{"formula": "GaNi2Sc3(1 0 1) surface", "sg": "P4/mmm", "case": "12.0 Å thick film", "xc": "LDA", "electronic density of states near the Fermi level (within about 0.2 eV) [states/eV per atom]": 0.667}
{"formula": "RuSrP", "sg": "P4/nmm", "xc": "r²SCAN", "electronic density of states near the Fermi level (within about 0.2 eV) [states/eV per atom]": 0.534}
{"formula": "SnTa5(0 1 0) surface", "sg": "Cmmm", "case": "20.5 Å thick film", "xc": "r²SCAN+SOC", "electronic density of states near the Fermi level (within about 0.2 eV) [states/eV per atom]": 0.807}
{"formula": "SnIn4(1 0 0) surface", "sg": "P4/nbm", "case": "12.9 Å thick film", "xc": "r²SCAN", "remark": "doubtful", "electronic density of states near the Fermi level (within about 0.2 eV) [states/eV per atom]": 0.473}
{"formula": "CaAg2TeSe4", "sg": "Imma", "case": "(110) surface, 14.1 Å film", "xc": "r²SCAN", "electronic density of states near the Fermi level (within about 0.2 eV) [states/eV per atom]": 0.150}
{"formula": "Ti2Nb", "case": "(001) film, about 13 Å thick, with Zr for the outermost Ti", "xc": "HSE", "electronic density of states near the Fermi level (within about 0.2 eV) [states/eV per atom]": 1.251}
{"formula": "Mg3Ge2(1 0 0) surface", "sg": "P4_32_12", "case": "10.6 Å thick film", "xc": "TM", "electronic density of states near the Fermi level (within about 0.2 eV) [states/eV per atom]": 0.297}
{"formula": "Cu3Ag5(1 0 0) surface", "sg": "I4mm", "case": "3.9 Å thick film", "xc": "GGA-PBEsol", "remark": "doubtful", "electronic density of states near the Fermi level (within about 0.2 eV) [states/eV per atom]": 0.282}
{"formula": "L12 SnPt3", "xc": "GGA-PBEsol", "electronic density of states near the Fermi level (within about 0.2 eV) [states/eV per atom]": 0.309, "average Fermi velocity [10⁵ m/s]": 3.112}
{"formula": "Pt3Ru", "case": "slab cut parallel to the (110) plane, thickness ≈ 10 Å, indexed as {100} in the underlying cubic cell, Pd substituted for the outermost Pt", "xc": "GGA-PBEsol", "electronic density of states near the Fermi level (within about 0.2 eV) [states/eV per atom]": 1.224, "spin polarization near the Fermi level [%]": 6.41, "maximum spin magnetic moment on a single atom [Bohr magnetons]": 0.541}
{"formula": "Ca2LaY", "sg": "P4mm", "case": "(110) surface, 10.5 Å film", "xc": "MS-PBEl", "electronic density of states near the Fermi level (within about 0.2 eV) [states/eV per atom]": 1.341}
{"formula": "InCaSrN(0 0 1) surface", "sg": "Cmcm", "case": "7.4 Å thick film", "xc": "HSE", "electronic density of states near the Fermi level (within about 0.2 eV) [states/eV per atom]": 0.367}
{"formula": "AlPd2Sc4(0001) surface", "sg": "R-3m", "case": "22.0 Å thick film", "xc": "GGA-PBEsol", "electronic density of states near the Fermi level (within about 0.2 eV) [states/eV per atom]": 0.739}
{"formula": "Zr3NbC2N2", "sg": "R-3m", "case": "(11-20) surface, 4.8 Å film", "xc": "r²SCAN+SOC", "electronic density of states near the Fermi level (within about 0.2 eV) [states/eV per atom]": 0.411}
{"formula": "Al6CoGe2", "sg": "P-62m", "xc": "HSE", "electronic density of states near the Fermi level (within about 0.2 eV) [states/eV per atom]": 0.165}
{"formula": "AlNiTi2(1 0 0) surface", "sg": "I4/mmm", "case": "10.3 Å thick film", "xc": "optPBE-vdW", "electronic density of states near the Fermi level (within about 0.2 eV) [states/eV per atom]": 1.093}
{"formula": "SnHfSSe3", "sg": "Pm", "case": "2D sheet, N = 3 layers", "xc": "MS-B86bl", "electronic density of states near the Fermi level (within about 0.2 eV) [states/eV per atom]": 0.142}
{"formula": "Ag5Se4(1 0 1) surface", "sg": "I4/m", "case": "11.8 Å thick film", "xc": "r²SCAN", "electronic density of states near the Fermi level (within about 0.2 eV) [states/eV per atom]": 0.360}
{"formula": "ZnY5", "sg": "P4/mmm", "xc": "GGA-PBEsol", "electronic density of states near the Fermi level (within about 0.2 eV) [states/eV per atom]": 1.300, "isotropic shear modulus μ (Hill approximation) [GPa]": 28.09, "E_Hill [GPa]": 70.13, "second-order elastic constant C11 [GPa]": 82.93, "second-order elastic constant C12 [GPa]": 25.14, "second-order elastic constant C13 [GPa]": 33.35}
{"formula": "Ga3RhSr(1 0 0) surface", "sg": "I4mm", "case": "6.5 Å thick film", "xc": "HSEsol", "electronic density of states near the Fermi level (within about 0.2 eV) [states/eV per atom]": 0.522}
{"formula": "NbHfLaN3(1 0 0) surface", "sg": "P2_1/m", "case": "5.6 Å thick film", "xc": "GGA-PBEsol", "electronic density of states near the Fermi level (within about 0.2 eV) [states/eV per atom]": 0.487}
{"formula": "Sn3Au3K(1 0 0) surface", "sg": "Pmmn", "case": "11.6 Å thick film", "xc": "vdW-DF-C09", "electronic density of states near the Fermi level (within about 0.2 eV) [states/eV per atom]": 0.375}
{"formula": "Sc3RuAg2", "case": "(110) film, about 9 Å thick (on the ordered crystal's own axes)", "xc": "LDA", "electronic density of states near the Fermi level (within about 0.2 eV) [states/eV per atom]": 0.898}
{"formula": "Hf2CSb(11-20) surface", "sg": "R-3m", "case": "5.1 Å thick film", "xc": "HSE", "electronic density of states near the Fermi level (within about 0.2 eV) [states/eV per atom]": 0.435}
{"formula": "PtU", "sg": "R-3m", "xc": "PBEsol+SOC", "electronic density of states near the Fermi level (within about 0.2 eV) [states/eV per atom]": 2.416, "maximum spin magnetic moment on a single atom [Bohr magnetons]": 0.042}
{"formula": "YbNi2P2", "sg": "I4/mmm", "case": "(100) surface, 11.5 Å film", "xc": "r²SCAN", "remark": "doubtful", "electronic density of states near the Fermi level (within about 0.2 eV) [states/eV per atom]": 1.051}
{"formula": "Pd2Sc2Ge", "sg": "C2/c", "xc": "r²SCAN", "electronic density of states near the Fermi level (within about 0.2 eV) [states/eV per atom]": 0.450}
{"formula": "NiAl12", "sg": "Im-3", "case": "(001) surface, 11.2 Å film", "xc": "HSE12s", "remark": "doubtful", "electronic density of states near the Fermi level (within about 0.2 eV) [states/eV per atom]": 0.344}
{"formula": "Zn4Cu2Mg(1 0 0) surface", "sg": "I4/mmm", "case": "9.5 Å thick film", "xc": "HSE12s", "remark": "doubtful", "electronic density of states near the Fermi level (within about 0.2 eV) [states/eV per atom]": 0.211}
{"formula": "MoTiC2(10-10) surface", "sg": "R-3m", "case": "3.5 Å thick film", "xc": "GGA-PBEsol", "electronic density of states near the Fermi level (within about 0.2 eV) [states/eV per atom]": 0.606}
{"formula": "PtIrLaSi2(1 0 0) surface", "sg": "P4/nmm", "case": "8.4 Å thick film", "xc": "N12-SX", "electronic density of states near the Fermi level (within about 0.2 eV) [states/eV per atom]": 0.390}
{"formula": "TiWNb2O8(0 1 0) surface", "sg": "Cmmm", "case": "10.3 Å thick film", "xc": "HSE", "electronic density of states near the Fermi level (within about 0.2 eV) [states/eV per atom]": 0.266}